First-principles data

Crystal; Symmetry; Functional; Result
RhRu2O6; C2/m; r²SCAN; total magnetic moment per atom 0.00 μB per atom
ZrMoN2(102); Pnma; r²SCAN; E_surf 2.15 J/m^2
ScPS4; Pnna; r2SCAN+rVV10; "mass per unit volume 2.35 g/cm3; decomposition energy (negative if stable) 29 meV/atom; cohesive energy (E_coh) 4.41 eV/atom"
YFe; Cmcm; r²SCAN; incompressibility 62 GPa